rhombohedral PbBi3Fe3TiO12 in R3 by PBEsol (remark: doubtful) => ΔHf -1.51 eV per atom
tetragonal La3Ni2O6 in I4/mmm by LDA (remark: doubtful: it includes the strain energy of another functional's geometry) => ΔHf -2.86 eV per atom
hexagonal RbZrBr3 in P6_3/mmc by rev-vdW-DF2 (remark: doubtful: it includes the strain energy of another functional's geometry) => ΔHf -1.62 eV per atom
monoclinic Mg3Al2P4 in C2/c by PBEsol => ΔHf -0.57 eV per atom
orthorhombic CrFCl2 in Immm by HSE06 (remark: doubtful: it includes the strain energy of another functional's geometry) => ΔHf -1.92 eV per atom
Ba3SrSn2O6 in P-3m1 by PBEsol => ΔHf -2.32 eV per atom
SrCoAl2 in Cmcm by SCAN+rVV10 (remark: doubtful: it includes the strain energy of another functional's geometry) => ΔHf -0.26 eV per atom
tetragonal Lu2MoO6 in I-42m by r2SCAN => ΔHf -3.14 eV per atom
cubic TiTaMoIr in F-43m by RPA@PBEsol (remark: doubtful: it includes the strain energy of another functional's geometry) => ΔHf -0.62 eV per atom
orthorhombic Mg2AgAlS4 in Ama2 by HSE06 => ΔHf -1.19 eV per atom
RuF2Br2 in Cmmm by r2SCAN+rVV10 (remark: not the ground state) => ΔHf -1.32 eV per atom
orthorhombic PtPdSi2 in Pmc2_1 by r2SCAN => ΔHf -0.60 eV per atom
IrC6N6H3 in P-31m by revTPSS (remark: doubtful: it includes the strain energy of another functional's geometry) => ΔHf 0.26 eV per atom
monoclinic WTiSn2S8 in C2/m by r2SCAN => ΔHf -0.71 eV per atom
orthorhombic ZrTaAg8 in Cmmm by PBEsol => ΔHf 0.08 eV per atom
trigonal NbWS2Se2 in P-3m1 by LDA => ΔHf -0.90 eV per atom
tetragonal Au2CuBi in P4/mmm by PET-MAD-S 1.6 (machine-learned potential) => ΔHf 0.08 eV per atom
monoclinic Y3Sc3Ta2O14 in C2 by r2SCAN => ΔHf -3.67 eV per atom
trigonal WMo2S4Se2 in P3m1 by HSE06+D3(BJ) (remark: doubtful: it includes the strain energy of another functional's geometry) => ΔHf -0.88 eV per atom
monoclinic Hg3SnSe2Br6 in C2/m by HSE06 => ΔHf -0.61 eV per atom
tetragonal Rh2HgGa in P4_2/mmc by SevenNet-0 (machine-learned potential) => ΔHf -0.24 eV per atom
K6OSe2 in P-3m1 by MACE-MPA-0 (machine-learned potential) => ΔHf -1.07 eV per atom
PdAu2In2 in P-3m1 by PET-OMat-S (machine-learned potential) => ΔHf -0.24 eV per atom
trigonal Sr3Ag2Zn2Sb4 in P-3m1 by optPBE-vdW => ΔHf -0.65 eV per atom
trigonal Hf3C2N in P-3m1 by RPA@r2SCAN (remark: doubtful: it includes the strain energy of another functional's geometry) => ΔHf -1.37 eV per atom
rhombohedral Cd3Zn2Se3Te2 in R3m by HSE06 (remark: doubtful: it includes the strain energy of another functional's geometry) => ΔHf -0.44 eV per atom
trigonal NiCu2 in P-3m1 by RPA@PBEsol (remark: doubtful: it includes the strain energy of another functional's geometry) => ΔHf 0.00 eV per atom
trigonal GeSe2 in P-3m1 by PET-MAD-S 1.6 (machine-learned potential) (remark: doubtful: it includes the strain energy of another functional's geometry) => ΔHf -0.15 eV per atom; vs measured: GeSe2 (phase not stated): formation enthalpy = -93.2 kJ/mol, or -0.32198 eV/atom (298.15 K)
monoclinic Mn3Pt5 in P2/m by r2SCAN => ΔHf -0.64 eV per atom
monoclinic Au6Si2O7 in C2/m by PBEsol => ΔHf -0.84 eV per atom
rhombohedral LiH3N3C3S3Cl in R3m by r2SCAN => ΔHf -0.29 eV per atom
rhombohedral Ru3Co2Al5 in R-3m by r2SCAN (remark: doubtful: it includes the strain energy of another functional's geometry) => ΔHf -0.67 eV per atom